Simulation summary

## Sn2WMoS8 (space group P3m1)
r2SCAN+D3(BJ) results
formation energy per atom: -0.5 eV per atom

## Sr4TeSe3 (space group I4/mmm, no. 139)
DFT-LDA results
remark: doubtful: it includes the strain energy of another functional's geometry
formation energy per atom: -2.1 eV per atom

## Zr6CrAs2 (space group P-62m, no. 189)
MS2 results
remark: doubtful: it includes the strain energy of another functional's geometry
formation energy per atom: -0.6 eV per atom

## Ti3Ta3C4 (space group P3m1, no. 156)
DFT-LDA results
remark: doubtful: it includes the strain energy of another functional's geometry
formation energy per atom: -0.6 eV per atom